First-principles data

surface reaction Al(CH3CH(CH2)CH3)(CH2CHCH2)(ads) → Al(CH2CHCH2)(ads) + CH3CH(CH2)CH3(ads) on IrAl(110), Al/Ir-terminated by r2SCAN+rVV10//rev-vdW-DF2 (remark: this method puts whole depositions too far uphill) -> reaction energy at infinite separation of the adsorbed species 0.35 eV
a free-standing (011) film of 3 cation layers cut from antipolar orthorhombic (Pbca) ZrO2, indexed on a 10.1 × 5.3 × 5.1 Å cell, bare by r2SCAN on r2SCAN+rVV10 geometries (remark: not checked against measurements; the film left that phase as it relaxed, and what it became depends on the search) -> surface excess energy per unit area relative to the parent crystal, averaged over both sides 1.437 J/m^2, energy difference E − E_m (m: bulk monoclinic P21/c phase) 1141.0 meV per cation, magnitude of the vacuum potential step across the slab 0.01 eV
one Mg atom on free-standing graphene with a single C vacancy whose 3 rim atoms are replaced by N by r2SCAN+rVV10 (remark: this method missed its lab check) -> E_ads at the most favorable site, referenced to the isolated atom, positive for binding 3.79 eV, relative energy of the permeation transition state (reference: isolated atom) -1.73 eV, relative energy of the deepest site (zero: Mg atom in its bulk) -1.98 eV, energy of the penetration transition state referenced to bulk Mg 0.09 eV, energy change from an adatom on the pristine sheet to the most stable site -3.65 eV, E_TS for penetration vs. adatom on the pristine sheet -1.59 eV
Al:ZrO2 in the antipolar Pbca phase, 6.25 cation% Al, with compensating V_O on 1.56% of O sites, on a (001) polar-phase template at +1% epitaxial strain, in its own energetically favored orientation, one Zr30Al2O63 quasirandom configuration by DFT-r2SCAN (remark: not checked against measurements) -> energy referenced to the polar Pca21 film 15.0 meV per formula unit
(Ga, V) co-doped rutile TiO2 with 1 Ga and 1 V on Ti sites in 8 formula units, lowest-energy arrangement identified, zero stress, space group P1, ideal rutile cell setting with a ≤ b by DFT-PBEsol (remark: the same calculation in r2SCAN+rVV10 missed its lab check; the cell is polar, so this may be a frozen ferroelectric's response; undoped rutile TiO2 comes out much too soft) -> a-axis soft-mode frequency 116 cm^-1, frequency of the b-polarised soft phonon 86 cm^-1, soft-mode wavenumber along c 189 cm^-1, a-axis soft-mode contribution normalized to the a-axis ionic dielectric constant 0.14, soft-mode fraction of the ionic dielectric constant along b 0.23, soft-mode fraction of the ionic dielectric constant along c 0.45
the gas-phase dissociative electron attachment e⁻ + RuH2(CO)3 → RuH2(CO)2⁻ + CO by r2SCAN-D4//ωB97X-D3(BJ) (remark: not checked against measurements) -> thermodynamic threshold energy at 0 K 0.19 eV
gaseous ZrF4(py), name: tetrafluoro(pyridine)zirconium by ωB97X-D3(BJ) -> smallest zirconium–fluorine internuclear separation (central atom to ligand) 1.916 Å, maximum centre-to-ligand Zr–F distance 1.927 Å, interatomic distance d(Zr-N) 2.427 Å, minimum bond angle θ(F–Zr–F) 98 deg, largest F–Zr–F bond angle 122 deg, minimum bond angle θ(F–Zr–N) 80 deg
amorphous In-Ga-Zn-O (In:Ga:Zn = 2:1:2), O atom (neighbours Ga at 1.85 Å (which has 4 O), Zn at 2.02 Å (4 O), In at 2.23 Å (4 O), In at 2.34 Å (6 O); 2.58 Å from the defect) at an O vacancy (charge +1; the missing O was bonded to 1 In, 1 Ga and 1 Zn; nearest metals In at 2.1 Å, Zn at 2.2 Å, Ga at 2.5 Å, Zn at 3.4 Å and Zn at 3.5 Å) by DFT-r2SCAN (remark: a learned potential made the glass; it may ionize in a larger cell; this form is never the stable one in HSE06) -> s-projected atomic spin population (PAW sphere) 0.006 electrons, atomic p spin population (PAW sphere) 0.050 electrons
amorphous In-Ga-Zn oxide (In:Ga:Zn = 1:3:2), Zn atom (neighbours O at 1.91, 1.98 and 2.05 Å; H at 1.65 Å; nearest metal Ga at 3.03 Å; 1.65 Å from the defect) at interstitial H (charge -1; as H on metal; nearest metals Zn at 1.7 Å, Zn at 1.7 Å, Zn at 2.4 Å, Zn at 3.1 Å and In at 3.1 Å) by r2SCAN ΔSCF (remark: not checked against measurements; a learned potential made the glass; usually not the lowest form at this charge; without the cell's charged background, about 0.2 eV higher per unit of positive charge) -> ΔBE(Zn 2p) relative to the Zn mean in the defect-free film -0.21 eV
the reaction CH3CH2C* → CH3CHC* + H* on Ru(0001) by harmonic transition-state theory on rev-vdW-DF2 (remark: this method missed its lab check on barriers) -> log10(k_f/s⁻¹) at 200 °C 10.1, log10(k_f/s⁻¹) at 300 °C 10.6, log10(k_f/s⁻¹) at 400 °C 10.9, log10 of the reverse rate constant in s⁻¹ at 300 °C, per site at unit coverages 8.1
gas-phase dissociative electron attachment e⁻ + InCpMe2 → InCpMe⁻ (rearranged) + CH3 by r2SCAN-D4//ωB97X-D3(BJ) (remark: not checked against measurements) -> thermodynamic threshold energy at 0 K 0.54 eV
monoclinic HfO2, space group P21/c, doped with cobalt (9.38% of cation sites) and containing 4.69% compensating oxygen vacancies, σ = 0, single SQS configuration, Hf29Co3O61 by r2SCAN+rVV10 (remark: not checked against measurements) -> B_H 203 GPa, G_VRH 91 GPa
gaseous MnMe2, name: dimethylmanganese by binary-encounter-Bethe (BEB) theory on Hartree-Fock orbitals with an ωB97M-V threshold (remark: not checked against measurements; its ionization threshold is unsure; Hartree-Fock's electronic state may differ from DFT's) -> total electron-impact ionization cross section at the peak 9.81 Å², electron energy at the ionization cross section maximum 72 eV
rock salt MgO, interstitial arsenic atom, at the energy minimum of the migration path by DFT-r2SCAN (remark: not checked against measurements) -> relaxation volume (charge state -1, electron reservoir at the VBM) 40.4 Å^3, ΔV_rel (q = -1, E_F = E_C) 30.6 Å^3
polar Pca2₁ HfO2 containing Sc on 6.25% of cation sites together with compensating O-site vacancies on 1.56% of O sites, (001)-oriented film, ε = 0% (biaxial), one Hf30Sc2O63 special quasirandom structure, monodomain, x1 along the long cell axis, x3 along P referenced to fluorite by r2SCAN+rVV10 (remark: not checked against measurements) -> stiffness coefficient C44 92 GPa, stiffness coefficient C55 91 GPa, stiffness coefficient C66 129 GPa
non-polar orthorhombic (Pbcn) HfO2 where V fills 12.5% and charge-compensating vacancies fill 3.12% of the cation sites, σ = 0, single SQS configuration, Hf27V4O64 by r2SCAN+rVV10 (remark: not checked against measurements) -> smallest pseudocubic lattice constant 4.850 Å, intermediate pseudocubic lattice parameter 5.156 Å, length of the longest pseudocubic cell edge 5.664 Å
gas-phase dissociation MgCl(OEt) → Mg(OEt) + Cl by r2SCAN-D4//ωB97X-D3(BJ) (remark: not checked against measurements) -> bond dissociation energy D_0 4.72 eV
Pt(111) with its terrace covered by 0.9 F per nm², etch step *PtF5 + *F → PtF6(g) (the Pt is an adatom, and takes F from the terrace), in-plane supercell area: 1.07 nm2 by r2SCAN+rVV10 (remark: its electronic state is in doubt; other bonds change too; the open-shell product is less sure) -> ΔE_ZPE for the reaction to the separated products 0.01 eV
Mo self-diffusion along the Σ19 (116)[1-10] symmetric tilt grain boundary in bcc Mo by DFT-PBEsol (remark: the same calculation in r2SCAN missed its lab check) -> V_Mo formation energy 0.99 eV, formation energy of the Mo self-interstitial atom (SIA) 0.32 eV
Ti solute at the Σ13(320)[001] symmetric tilt grain boundary of fcc Cu, on Cu sites, solute coverage 1.45 atoms/nm² by DFT-r2SCAN -> minimum Ti-Cu distance 2.68 Å, Bader-analysis charge state of the titanium solute (negative = electrons gained) 1.43 e, Δδ_n (normal expansion, relative to clean GB) 0.06 Å
low quartz (O2Si), aluminum substituting for silicon, charge +1, spin 1, about C2 symmetry, nucleus: O with 2 Si at 1.59 to 1.64 Å, 2.55 Å from the atom with the most spin, mean of 2 alike by PBEsol on HSE06 geometries (remark: HSE06, which gave the structure, may spread the hole too far) -> ¹⁷O Fermi contact term -0.64 MHz, anisotropic part b of the ¹⁷O hyperfine interaction (A∥ = a_iso + 2b) -6.00 MHz, ¹⁷O C_Q -4.72 MHz, N↑ − N↓ in the atom's Voronoi cell 0.072 electrons
interstitial F in amorphous In-Ga-Zn oxide (In:Ga:Zn = 1:3:6), at a site where it rests at charge -1 as a fluoride ion, with F bonded to Ga at 1.95 Å, Zn at 2.02 Å, Fermi level at the conduction band minimum, against ½F2 by HSE06 (relaxed in HSE06) (remark: a learned potential made the glass; not checked against measurements; one site in one model) -> formation energy in charge state -1 -3.74 eV
Ta (space group Im-3m), in tension along [221], other stresses relaxed by RPBE (remark: not checked against measurements; in r2SCAN an instability sets in before the peak) -> engineering tensile strain at peak stress 30 %
dissociation of gas-phase SiF2(NH3)⁺ into SiF(NH3)⁺ and F by ωB97M-V//ωB97X-D3(BJ) (remark: not checked against measurements) -> D(0 K) 4.20 eV